Calculated properties

Formula; Space group; Case; Functional; Remark; Result
Rh(111) with a quarter monolayer of O; -; -; RPBE; the added element's arrangement is assumed; work function 5.5 eV
Ir; Fm3̄m; cleavage fracture along a (111) sheet of H_i defects, H on the relaxed fracture surface, cleaved across a 2.22 Å interplanar gap, 15.63 H atoms/nm² in the plane (1 per primitive planar cell), neutral supercell; r²SCAN; -; work function (of the face with H) 5.5 eV